According to r²SCAN, the point defect Nb_Ti (site 2 of 2) in Ti4GaC2As in P-6m2 (1 of 16 replaced) has a unit cell dimension a of 3.140 Å, a c of 12.67 Å, an avg. dopant–NN distance (3 neighbors) of 2.164 Å and a volumetric strain based on volume per atom of 0.398 %.

According to r²SCAN, the Hf-Ir compound Hf2Ir in I4/mmm has a unit cell dimension a of 3.237 Å, a c of 10.62 Å, a calculated density of 16.40 g/cm3, a mean nearest-neighbour distance of 2.826 Å and a smallest interatomic separation of 2.826 Å.

According to r²SCAN, a 2D slab of Hf3Se2 (hafnium selenide) has a unit cell dimension a of 3.542 Å and a geometric thickness (center to center of the outermost atoms) of 5.738 Å.

At the r²SCAN level, the point defect Mg_Ti in cubic TiC (1 of 27 replaced) shows a unit cell dimension a of 4.335 Å, an avg. dopant–NN distance (6 neighbors) of 2.237 Å and a volumetric strain based on volume per atom of 0.492 %.

At the r²SCAN level, ordered NbGa1.5Al1.5 in P-4m2 shows a unit cell dimension a of 3.805 Å and a c of 8.579 Å.

According to r²SCAN, Ge substituting for P in Fe2P2O7 in C2/m (1 in 6) (remark: doubtful: the cells may differ in a second way, such as a distortion that only some of them made, so their differences needn't come from the stated change) has a unit cell dimension a of 6.518 Å, a b-axis length of 8.407 Å, a c of 4.577 Å and a volumetric strain based on volume per atom of 1.347 %.

According to r²SCAN, P substituting for S (site 3 of 3) in Pb4S3Se in Cmmm (1 in 12) has a unit cell dimension a of 8.473 Å, a b-axis length of 24.12 Å, a c of 4.247 Å, an avg. dopant–NN distance (6 neighbors) of 2.929 Å and a volumetric strain based on volume per atom of -0.813 %.

At the r²SCAN level, Sc2AlSe (scandium aluminum selenide) in R-3m shows a unit cell dimension a of 3.634 Å, a c of 22.18 Å, a calculated density of 3.847 g/cm3, a mean nearest-neighbour distance of 2.755 Å and a mean interatomic distance between aluminum and its 6 nearest neighbouring atoms of 2.884 Å.

At the HSE level, the point defect N_O (site 5 of 5) in MgZrTiO5 (magnesium zirconium titanium oxide) in Cmc2_1 (dopant: N, 3.33%) (remark: doubtful: the cells may be in different spin or electronic states, so their differences needn't come from the stated change) shows a unit cell dimension a of 3.801 Å, a b-axis length of 10.07 Å, a c of 10.35 Å, an avg. dopant–NN distance (3 neighbors) of 2.078 Å and a volumetric strain based on volume per atom of 0.640 %.

According to r²SCAN, the point defect Pb_Ni (site 2 of 2) in La4Ni3O8 (lanthanum nickel oxide) in I4/mmm (1 of 6 replaced) has a unit cell dimension a of 4.019 Å, a c of 26.42 Å, an avg. dopant–NN distance (4 neighbors) of 2.247 Å and a volumetric strain based on volume per atom of 4.313 %.

According to r²SCAN, the point defect Re_Cu in T′-phase La2CuO4 (1 of 5 replaced) has a unit cell dimension a of 4.052 Å, a c of 12.59 Å, an avg. dopant–NN distance (4 neighbors) of 1.875 Å and a volumetric strain based on volume per atom of 2.817 %.

At the r²SCAN level, Pd8Ga2Ge (palladium gallium germanide) in Immm shows a unit cell dimension a of 4.094 Å, a b-axis length of 7.044 Å and a c of 11.46 Å.

According to r²SCAN, the point defect In_Zn (next to 9 Ni and 3 Zn) in Ni-Zn compound Ni3Zn4 in P6_3/m (1 of 16 replaced) has a unit cell dimension a of 6.882 Å, a c of 4.169 Å, an avg. dopant–NN distance (12 neighbors) of 2.635 Å and a volumetric strain based on volume per atom of 2.271 %.

At the r²SCAN level, the point defect Mn_Sc in Ra2ScCuO4 (radium scandium copper oxide) in P4/mmm (1 of 4 replaced) shows a unit cell dimension a of 4.141 Å, a c of 8.093 Å, an avg. dopant–NN distance (6 neighbors) of 2.104 Å and a volumetric strain based on volume per atom of -1.480 %.

According to r²SCAN, Nb2CuAl3 in P63/mmc has a unit cell dimension a of 5.125 Å and a c of 7.958 Å.

According to r²SCAN, the point defect S_O in LaRu4Cu3O12 (lanthanum ruthenium copper oxide) in Im-3 (1 of 24 replaced) has a unit cell dimension a of 7.512 Å, an avg. dopant–NN distance (3 neighbors) of 2.145 Å and a volumetric strain based on volume per atom of 2.448 %.

According to r²SCAN, BaNb2O6 in Pbam has a unit cell dimension a of 6.129 Å, a b-axis length of 10.47 Å and a c of 3.898 Å.

According to r²SCAN, the point defect Ga_Zn in Ba-Zn-Sn compound BaZnSn in P6_3/mmc (1 of 8 replaced) has a unit cell dimension a of 4.668 Å, a c of 10.09 Å, an avg. dopant–NN distance (3 neighbors) of 2.724 Å and a volumetric strain based on volume per atom of 0.087 %.

According to r²SCAN, the Ba-Sn-Bi compound Ba3Sn8Bi in P3m1 has a unit cell dimension a of 6.475 Å and a c of 10.87 Å.

According to r²SCAN, the point defect Al_Ga (site 2 of 2) in Rb2LiGaF6 (rubidium lithium gallium fluoride) in R-3m (1 of 4 replaced) has a unit cell dimension a of 5.830 Å, a c of 28.26 Å, an avg. dopant–NN distance (6 neighbors) of 1.810 Å and a volumetric strain based on volume per atom of -0.772 %.

According to r²SCAN, the point defect Be_Ga (4-fold site) in beta-Ga2O3 (1 of 16 replaced) has a unit cell dimension a of 12.19 Å, a b-axis length of 3.016 Å, a c of 5.777 Å, an avg. dopant–NN distance (4 neighbors) of 1.686 Å and a volumetric strain based on volume per atom of -1.666 %.

According to r²SCAN, the point defect Mn_Nb in Ta2NbSi2 (tantalum niobium silicide) in P4/mbm (1 of 6 replaced) has a unit cell dimension a of 6.675 Å, a c of 3.505 Å, an avg. dopant–NN distance (4 neighbors) of 2.582 Å and a volumetric strain based on volume per atom of -0.773 %.

According to r²SCAN, Zn2Sn2AsP2Sb in P1 has a unit cell dimension a of 5.875 Å, a b-axis length of 5.877 Å, a c of 7.180 Å, a calculated density of 5.147 g/cm3, a mean nearest-neighbour distance of 2.460 Å and a mean interatomic distance between arsenic and its 4 nearest neighbouring atoms of 2.567 Å.

According to r²SCAN, the point defect Mo_Ru in Sc-Ru-Co compound Sc3Ru2Co in C2/m (1 of 8 replaced) has a unit cell dimension a of 4.499 Å, a b-axis length of 13.45 Å, a c of 3.209 Å, an avg. dopant–NN distance (8 neighbors) of 2.803 Å and a volumetric strain based on volume per atom of 2.042 %.

According to r²SCAN, the point defect Ru_Mn in G-phase MnAl12 (1 of 4 replaced) has a unit cell dimension a of 7.426 Å, an avg. dopant–NN distance (12 neighbors) of 2.689 Å and a volumetric strain based on volume per atom of 0.452 %.

According to r²SCAN, Pb2Sn2SSe3 in R-3m has a unit cell dimension a of 4.277 Å and a c of 41.94 Å.

According to HSE, BeSnPSb in Cc has a unit cell dimension a of 8.109 Å, a b-axis length of 8.102 Å, a c of 6.960 Å, a calculated density of 4.974 g/cm3, a mean nearest-neighbour distance of 2.344 Å and a mean interatomic distance between antimony and its 2 nearest neighbouring atoms of 2.465 Å.

At the r²SCAN level, Pb substituting for Nb in Mg3Nb6O11 in P-3m1 (1 in 12) shows a unit cell dimension a of 6.092 Å, a c of 7.526 Å, an avg. dopant–NN distance (5 neighbors) of 2.357 Å and a volumetric strain based on volume per atom of 1.942 %.

At the r²SCAN level, the point defect Hf_Ta (10-fold site) in Ta-Ni compound Ta2Ni3 in P4/nmm (1 of 16 replaced) shows a unit cell dimension a of 3.149 Å, a c of 13.62 Å, an avg. dopant–NN distance (10 neighbors) of 2.640 Å and a volumetric strain based on volume per atom of 0.516 %.

At the r²SCAN level, the point defect S_O in Sr4Bi2O (strontium bismuth oxide) in P2_1/m (1 of 4 replaced) shows a unit cell dimension a of 7.257 Å, a b-axis length of 7.443 Å, a c of 9.909 Å, an avg. dopant–NN distance (4 neighbors) of 2.708 Å and a volumetric strain based on volume per atom of 3.377 %.

At the r²SCAN level, TaMoC2 (tantalum molybdenum carbide) in P2 shows a unit cell dimension a of 2.846 Å, a b-axis length of 5.139 Å, a c of 2.983 Å, a calculated density of 11.45 g/cm3, a mean nearest-neighbour distance of 2.215 Å and a mean interatomic distance between carbon and its 6 nearest neighbouring atoms of 2.231 Å.

At the r²SCAN level, the point defect Au_Ag in La-Pt-Ag compound La4Pt3Ag in Pmm2 (1 of 4 replaced) shows a unit cell dimension a of 4.006 Å, a b-axis length of 4.649 Å, a c of 11.18 Å, an avg. dopant–NN distance (9 neighbors) of 3.130 Å and a volumetric strain based on volume per atom of -0.182 %.